Computed values

## Hf2ON2 [No. 1], O-site C, site 1a at 0.22 0.74 0.21, in the growth that favours it most
r2SCAN with HSE06 band edges results
remark: further charges may be stable
E_form at the VBM (q = -2): 6.63 eV

## Mo3KCsO10 [No. 2], (011) slab, terminated by O over O and CsO
r2SCAN results
surface energy: 0.22 J/m2

## Mo3La2O12 [No. 15], (010) slab, terminated by 4 O over 2 O, from the bulk band edges
HSE06 results
ionization energy: 8.45 eV

## Ruddlesden–Popper TiLaNaO4, (001) slab, terminated by Na over O
r2SCAN results
surface energy: 0.45 J/m2

## YPS4 [No. 142], Y-site Hf, site 8a at 0 0.25 0.38, in the growth that favours it most
r2SCAN with HSE06 band edges results
remark: further charges may be stable
E_form at the VBM (q = +1): -0.44 eV
E_form at the VBM (q = -1): 4.35 eV

## Al20V2La [No. 227], (100) slab, terminated by 4 Al over Al
r2SCAN results
workfunction: 4.34 eV

## Hf3Mn2Ga6 [Pmmn], (010) surface, ending in Ga over Hf
r2SCAN results
workfunction: 4.43 eV

## La2O3 [No. 164], interstitial Br diffusion, hexagonal, q=-1
r2SCAN results
E_mig within the (0 0 1) plane: 0.91 eV
upper limit on E_mig for 3D diffusion: 2.39 eV

## AgPt4Sr [No. 216], (100) slab, terminated by half a layer of Ag over 2 Pt
r2SCAN results
workfunction: 4.59 eV

## CoAsO4 [No. 12]
r2SCAN+U+rVV10 results
electron affinity EEA of the free-standing monolayer: 5.61 eV
out-of-plane distance between a layer's outermost nuclei: 1.97 Å
strain ε of the layer when freed from the bulk: 0.0 %
center-to-center distance between adjacent layers in the bulk: 4.49 Å
shortest interlayer contact: 3.03 Å

## LaAu3Ge [Cm], (11-1) surface, ending in Au over Ge and, on the other side, ending in Au over La
r2SCAN results
avg. surface energy γs: 0.85 J/m2
average isotropic surface stress (positive = tensile): 0.5 N/m

## C6H5Br3Se [No. 15], (110) slab, terminated by H over H2Br2, from the bulk band edges
HSE06 results
E_vac − E_CBM: 4.54 eV